Simulation summary

r2SCAN predicts that a (012)-oriented surface of Ta2NiAs (space group P21/m) (spin-unpolarized) has a surface formation energy of 1.88 J m-2. r2SCAN+rVV10 predicts that a (0001)-oriented surface of CdI2-type GeS2 has a surface formation energy of 0.15 J m-2. r2SCAN+rVV10 predicts that a (101)-oriented surface of Ag4TeSe5 (space group Pm) (remark: perhaps lowered by a distortion) has a surface formation energy of 0.46 J m-2. PBEsol predicts that a (105)-oriented surface of Ca3Ni4Si4 (space group Immm) (spin-unpolarized) has a surface formation energy of 1.26 J m-2. r2SCAN gives a (001)-oriented surface of SrCuScTe3 (space group Pnma) a surface formation energy of 0.45 J m-2. r2SCAN gives the (320) surface of ZnTiN2 (space group Pna21) (remark: may be polar) a surface formation energy of 1.87 J m-2. r2SCAN gives a (01-1)-oriented surface of CdZn3Au2Ga2S8 (space group P1) a surface formation energy of 0.23 J m-2. r2SCAN predicts that a (110)-oriented surface of Ag2HgSiSe3S (space group Pmn21) has a surface formation energy of 0.18 J m-2. r2SCAN predicts that a (111)-oriented surface of Mn3Pd7 (space group C2/m) has a surface formation energy of 1.79 J m-2. r2SCAN predicts that a (0001)-oriented surface of ThMn6Ga2Sn4 (space group P6/mmm) has a surface formation energy of 0.93 J m-2. r2SCAN predicts that a (100)-oriented surface of HfTi3N4 (space group Pm-3m) has a surface formation energy of 1.51 J m-2. r2SCAN+U gives the (11-3) surface of SrLaFeSnO6 (space group Pc) a surface formation energy of 1.26 J m-2. r2SCAN+rVV10 gives the (22-1) surface of Mg3Te2S (space group Cc) a surface formation energy of 0.64 J m-2. PBEsol predicts that a (211)-oriented surface of ScMo (space group Pm-3m) has a surface formation energy of 0.46 J m-2. r2SCAN predicts that the (210) surface of TiMo7 (space group P4/mmm) has a surface formation energy of 3.30 J m-2. r2SCAN+rVV10 predicts that a (10-10)-oriented surface of Tm3NiRhIn4 (space group P-6) (different surface termination, without spin polarization) has a surface formation energy of 1.49 J m-2. r2SCAN+rVV10 predicts that the (10-14) surface of Ta6C3N (space group R3) has a surface formation energy of 3.25 J m-2. r2SCAN predicts that a (211)-oriented surface of A15 V3Pt has a surface formation energy of 2.76 J m-2. r2SCAN gives a (01-12)-oriented surface of Mn2Pd4AlSn (space group R-3m) a surface formation energy of 1.44 J m-2. r2SCAN+rVV10 gives a (010)-oriented surface of monoclinic N2O4 (space group P21/c) a surface formation energy of 0.16 J m-2. r2SCAN gives the (013) surface of HfRhSi (space group Pnma) a surface formation energy of 2.24 J m-2. r2SCAN gives a (110)-oriented surface of ThMg (space group Pm-3m) a surface formation energy of 1.09 J m-2. r2SCAN gives a (121)-oriented surface of Ca2FeTaO6 (space group P21/m) a surface formation energy of 1.15 J m-2. r2SCAN gives a (10-11)-oriented surface of Sc2AlB2 (space group P-6m2) a surface formation energy of 1.53 J m-2.